{"compound": "Ti2Si2O7", "space_group": "C2/m, monoclinic", "system": "(31-1) slab", "method": "r2SCAN", "surface formation energy [J/m2]": 1.27}
{"compound": "niobium arsenide (NbAs)", "space_group": "P-6m2, hexagonal", "system": "(21-31) slab", "method": "r2SCAN", "surface formation energy [J/m2]": 2.12}